With r2SCAN + spin-orbit coupling, we obtain for holes in AgZn3InS5 (P1) a thermopower at 900 K for a doping level of 1e+18 cm⁻³ of 723 μV K⁻¹, a thermopower at 900 K for a doping level of 1e+19 cm⁻³ of 525 μV K⁻¹, a thermopower at 900 K for a doping level of 1e+20 cm⁻³ of 329 μV K⁻¹ and a thermopower at 900 K for a doping level of 1e+21 cm⁻³ of 145 μV K⁻¹.
Calculations on ScGe2 (Cmcm, #63) with r²SCAN yield a plasma frequency along the a axis of 5.6 eV, a plasma energy ħω_p in the b direction of 4.2 eV and an ωp (E ∥ c) of 6.6 eV.